HSE06-D3(BJ) run on AlN(10-10), with one NH2 on each top Al and one H on each top N, band of the N-H stretch of weakly hydrogen-bonded NH bonded to three Al (2 modes per cell) at the reacting site before the step N-H* + HfCl4 → N-HfCl3* + HCl, 0.9 nm² cell finished: harmonic vibrational frequency (intensity-weighted average) = 3355 cm⁻¹
ωB97X-D3(BJ) run on gaseous SiClI⁺, doublet, cation of: chloroiodosilylene finished: harmonic normal-mode frequency no. 1 of 3 counted from the lowest = 138 cm⁻¹, harmonic normal-mode frequency no. 2 of 3 counted from the lowest = 391 cm⁻¹, harmonic normal-mode frequency no. 3 of 3 counted from the lowest = 668 cm⁻¹
r²SCAN+rVV10 run on α-cristobalite SiO₂(101) with a single-silanol density of 4.9 nm⁻², band of the C-C stretch of CH bonded to two C and Hf (mixed with the bend of CH bonded to two C and Hf; the highest in wavenumber of 3 such; 2 modes per cell) at the reacting site after the step O-H* + Hf(MeCp)2Me(OMe) → O-Hf(MeCp)2(OMe)* + CH4, in-plane cell area of 1.6 nm² (remark: such values missed their lab check in r2SCAN+rVV10; the product may have lower forms) finished: harmonic vibrational frequency (intensity-weighted average) = 1526 cm⁻¹, harmonic frequency with H replaced by D = 1485 cm⁻¹
r²SCAN+rVV10 run on GaN(0001) with Ga on-top site coverages θ(NH₂) = 0.75 and θ(NH₃) = 0.25, band of the torsion of NH2 bonded to Ga (mixed with the Ga-N stretch of NH2 bonded to Ga; the 2nd highest in wavenumber of 4 such; 2 modes per cell), in-plane cell area of 1.0 nm² (remark: the slab has an unscreened polarization field) finished: harmonic vibrational frequency (intensity-weighted average) = 525 cm⁻¹, harmonic frequency with H replaced by D = 394 cm⁻¹
HSE06 at r²SCAN's lattice run on alpha-alumina (space group R3̄c), defect pair of carbon at the aluminum position and zinc at the aluminum position, charge 0, C1 symmetry, local vibrational mode: the highest of 3 (remark: its lab check passed, but had no case like this) finished: harmonic vibrational wavenumber = 1515 cm⁻¹
ωB97X-D3(BJ) run on gaseous Zr(O)H2⁺, doublet, rearranged, cation of: dihydridooxozirconium finished: harmonic normal-mode frequency no. 1 of 6 counted from the lowest = 385 cm⁻¹, harmonic normal-mode frequency no. 2 of 6 counted from the lowest = 452 cm⁻¹, harmonic normal-mode frequency no. 3 of 6 counted from the lowest = 487 cm⁻¹, harmonic normal-mode frequency no. 4 of 6 counted from the lowest = 837 cm⁻¹, harmonic normal-mode frequency no. 5 of 6 counted from the lowest = 1812 cm⁻¹, harmonic normal-mode frequency no. 6 of 6 counted from the lowest = 3870 cm⁻¹
r²SCAN+rVV10 run on H-covered Si(001)-2×1, band of the bend of GeH bonded to B, Ge and two Si (2 modes per cell) at the reacting site after the step BH3(g) + H* → BH2* + H2(g) (at a surface Ge atom next to Ge), 2.4 nm² cell (remark: the product may have lower forms) finished: harmonic vibrational frequency (intensity-weighted average) = 547 cm⁻¹, harmonic frequency with H replaced by D = 394 cm⁻¹
r²SCAN+rVV10 run on hydroxylated monoclinic HfO2(-111), with 2.3 terminal OH and 2.3 bridging OH per nm², band of the symmetric W-F stretch of F bonded to W (mixed with the bend of OH bonded to two Hf; one mode per cell) at the reacting site after the step O-H* + WF6 → O-WF5* + HF, 1.3 nm² cell (remark: such values missed their lab check in r2SCAN+rVV10; the product may have lower forms) finished: ω_harm = 710 cm⁻¹, harmonic frequency with H replaced by D = 712 cm⁻¹
GGA-PBEsol run on Ge(111), with one Cl on each top Ge atom, band of the Ge-Cl stretch of Cl bonded to Ge (mixed with the motion of the slab's own bonds; 9 modes per cell), 1.2 nm² cell finished: harmonic vibrational frequency (intensity-weighted average) = 425 cm⁻¹
rev-vdW-DF2 run on Si0.5Ge0.5(100)-(2×1), with one H on each dimer atom, band of the Ge-H stretch of GeH bonded to three Si (mixed with the Ge-H stretch of GeH bonded to Ge and two Si; one mode per cell), 1.2 nm² cell (remark: one random arrangement of the alloy) finished: ω_harm = 1980 cm⁻¹
ωB97X-D3(BJ) run on gaseous PtCl2⁺, quartet, cation of: platinum dichloride finished: harmonic normal-mode frequency no. 1 of 4 counted from the lowest = 71 cm⁻¹, harmonic normal-mode frequency no. 2 of 4 counted from the lowest = 72 cm⁻¹, harmonic normal-mode frequency no. 3 of 4 counted from the lowest = 457 cm⁻¹, harmonic normal-mode frequency no. 4 of 4 counted from the lowest = 490 cm⁻¹
rev-vdW-DF2 run on (0001) surface of β-Si₃N₄ bearing 6.0 NH₂ and 6.0 NH per square nanometer, band of the wag of NH2 bonded to Hf and Si (mixed with the twist of NH2 bonded to Hf and Si; the higher in wavenumber of 2 such; one mode per cell) at the reacting site after the step N-HfCl3* + NH3 → N-HfCl2(NH2)* + HCl (earlier: HfCl4 binds at N-H and loses Cl as HCl), in-plane cell area of 1.5 nm² (remark: such values missed their lab check in r2SCAN+rVV10; the product may have lower forms) finished: ω_harm = 996 cm⁻¹
PBEsol at r²SCAN's lattice run on m-zirconia, defect pair of lanthanum at the zirconium position and hydrogen at an interstitial site, charge 0, C1 symmetry, local vibrational mode: the 2nd highest of 2, a bend or wag of H across its bond to O (remark: the structure may be metastable in r2SCAN) finished: harmonic vibrational wavenumber = 1066 cm⁻¹
ωB97X-D3(BJ) run on gaseous RhBr2⁺, triplet, cation of: rhodium dibromide (remark: a ground state's spin is unsure) finished: harmonic normal-mode frequency no. 1 of 3 counted from the lowest = 102 cm⁻¹, harmonic normal-mode frequency no. 2 of 3 counted from the lowest = 344 cm⁻¹, harmonic normal-mode frequency no. 3 of 3 counted from the lowest = 345 cm⁻¹
RPBE at r²SCAN's lattice run on cubic Y2O3 (space group Ia-3), N on O's site, charge -1, C1 symmetry, local vibrational mode: the only one (remark: its lab check passed, but had no case like this) finished: harmonic vibrational wavenumber = 649 cm⁻¹
ωB97X-D3(BJ) run on gaseous RhS2⁻, singlet, anion of: rhodium disulfide (remark: a ground state's spin is unsure; lacks the spin-orbit correction) finished: harmonic normal-mode frequency no. 1 of 3 counted from the lowest = 105 cm⁻¹, harmonic normal-mode frequency no. 2 of 3 counted from the lowest = 484 cm⁻¹, harmonic normal-mode frequency no. 3 of 3 counted from the lowest = 514 cm⁻¹
PBEsol at r²SCAN's lattice run on ordered Hf₀.₅Zr₀.₅O₂ (space group Pc), defect pair of hydrogen at an interstitial site and an oxygen self-interstitial, polar orthorhombic phase, Hf and Zr in alternate (001) planes, charge -1, at a 3-fold site of O, C1 symmetry, local vibrational mode: the 2nd highest of 3 found about its light atoms, a bend or wag of H across its bond to O (remark: further local modes may be missing) finished: harmonic vibrational wavenumber = 1103 cm⁻¹
rev-vdW-DF2 run on fluorinated rutile GeO2(110), with 5.6 terminal F and 5.6 bridging F per nm², band of the skeletal bend at Ge bonded to two F and four O (mixed with the symmetric Ge-F stretch of F bonded to two Ge; 3 modes per cell), in-plane cell area of 1.1 nm² (remark: such values missed their lab check in r2SCAN+rVV10) finished: harmonic vibrational frequency (intensity-weighted average) = 515 cm⁻¹
rev-vdW-DF2 run on Ga₂O₃(010) (β phase, hydroxylated, terminal OH 5.8/nm², bridging OH 5.8/nm²), band of the O-H stretch of hydrogen-bonded OH bonded to two Ga (the 4th highest in wavenumber of 4 such; 2 modes per cell), in-plane cell area of 1.4 nm² (remark: such values missed their lab check in r2SCAN+rVV10) finished: harmonic vibrational frequency (intensity-weighted average) = 2697 cm⁻¹
GGA-PBEsol run on clean Ru(0001) surface, band of the skeletal bend at B bonded to two F and Ru (mixed with the skeletal bend at Ru bonded to B and 9 Ru; the lower in wavenumber of 2 such; one mode per cell) at the reacting site before the step F* + BF2* → BF3 (earlier: BF3 dissociates at its bond to F), in-plane cell area of 1.0 nm² (remark: such values missed their lab check in r2SCAN+rVV10) finished: ω_harm = 411 cm⁻¹
ωB97X-D3(BJ) run on gaseous RuI2, name: ruthenium diiodide finished: harmonic normal-mode frequency no. 1 of 4 counted from the lowest = 31 cm⁻¹, harmonic normal-mode frequency no. 2 of 4 counted from the lowest = 31 cm⁻¹, harmonic normal-mode frequency no. 3 of 4 counted from the lowest = 168 cm⁻¹, harmonic normal-mode frequency no. 4 of 4 counted from the lowest = 292 cm⁻¹
ωB97X-D3(BJ) run on gaseous NH3, name: ammonia finished: harmonic normal-mode frequency no. 1 of 6 counted from the lowest = 1032 cm⁻¹, harmonic normal-mode frequency no. 2 of 6 counted from the lowest = 1677 cm⁻¹, harmonic normal-mode frequency no. 3 of 6 counted from the lowest = 1677 cm⁻¹, harmonic normal-mode frequency no. 4 of 6 counted from the lowest = 3509 cm⁻¹, harmonic normal-mode frequency no. 5 of 6 counted from the lowest = 3632 cm⁻¹, harmonic normal-mode frequency no. 6 of 6 counted from the lowest = 3632 cm⁻¹
r²SCAN+rVV10 run on bare W(110), band of the in-plane vibration of H bonded to three W (mixed with the up-and-down vibration of H bonded to three W; the higher in wavenumber of 2 such; one mode per cell) at the reacting site before the step Cl* + H* → HCl (earlier: HCl dissociates at a bond to H), 1.1 nm² cell (remark: such values missed their lab check in r2SCAN+rVV10) finished: ω_harm = 901 cm⁻¹, harmonic frequency with H replaced by D = 638 cm⁻¹
ωB97X-D3(BJ) run on gaseous CH2I⁻, singlet, anion of: iodomethyl radical finished: harmonic normal-mode frequency no. 1 of 6 counted from the lowest = 383 cm⁻¹, harmonic normal-mode frequency no. 2 of 6 counted from the lowest = 978 cm⁻¹, harmonic normal-mode frequency no. 3 of 6 counted from the lowest = 980 cm⁻¹, harmonic normal-mode frequency no. 4 of 6 counted from the lowest = 1391 cm⁻¹, harmonic normal-mode frequency no. 5 of 6 counted from the lowest = 2934 cm⁻¹, harmonic normal-mode frequency no. 6 of 6 counted from the lowest = 3000 cm⁻¹
ωB97X-D3(BJ) run on gaseous AlO2, name: aluminium dioxide finished: harmonic normal-mode frequency no. 1 of 4 counted from the lowest = 194 cm⁻¹, harmonic normal-mode frequency no. 2 of 4 counted from the lowest = 214 cm⁻¹, harmonic normal-mode frequency no. 3 of 4 counted from the lowest = 709 cm⁻¹, harmonic normal-mode frequency no. 4 of 4 counted from the lowest = 1155 cm⁻¹
r²SCAN run on 4H-SiC (space group P63mc), C on Si's site next to interstitial H, 4H polytype, charge +1, Cs symmetry, local vibrational mode: the 5th highest of 6, mostly of atoms other than the defect's H and C, in a phonon gap (remark: its lab check passed, but had no case like this) finished: harmonic vibrational wavenumber = 659 cm⁻¹
ωB97X-D3(BJ) run on gaseous NHF2⁺, doublet, cation of: difluoroamine finished: harmonic normal-mode frequency no. 1 of 6 counted from the lowest = 587 cm⁻¹, harmonic normal-mode frequency no. 2 of 6 counted from the lowest = 717 cm⁻¹, harmonic normal-mode frequency no. 3 of 6 counted from the lowest = 1268 cm⁻¹, harmonic normal-mode frequency no. 4 of 6 counted from the lowest = 1294 cm⁻¹, harmonic normal-mode frequency no. 5 of 6 counted from the lowest = 1434 cm⁻¹, harmonic normal-mode frequency no. 6 of 6 counted from the lowest = 3291 cm⁻¹
RPBE at r²SCAN's lattice run on rutile titanium dioxide (space group P4₂/mnm), defect pair of hydrogen at an interstitial site and hydrogen at an interstitial site, charge +2, C1 symmetry, local vibrational mode: the 3rd highest of 4, a bend or wag of H across its bond to O (remark: the perfect host has unstable modes in r2SCAN) finished: harmonic vibrational wavenumber = 1048 cm⁻¹
rev-vdW-DF2 run on clean Si0.75Ge0.25(001)-2×1, band of the Si-Si stretch of SiH2 bonded to Si (one mode per cell) at the reacting site after the step Si2H6(g) → Si2H5* + H* (at the two atoms of one dimer (bare Si and bare Si)), in-plane cell area of 2.4 nm² (remark: the product may have lower forms) finished: ω_harm = 393 cm⁻¹
ωB97X-D3(BJ) run on gaseous WCl(OH)⁻, quartet, anion of: chloro(hydroxo)tungsten finished: harmonic normal-mode frequency no. 1 of 6 counted from the lowest = 43 cm⁻¹, harmonic normal-mode frequency no. 2 of 6 counted from the lowest = 119 cm⁻¹, harmonic normal-mode frequency no. 3 of 6 counted from the lowest = 311 cm⁻¹, harmonic normal-mode frequency no. 4 of 6 counted from the lowest = 611 cm⁻¹, harmonic normal-mode frequency no. 5 of 6 counted from the lowest = 653 cm⁻¹, harmonic normal-mode frequency no. 6 of 6 counted from the lowest = 3806 cm⁻¹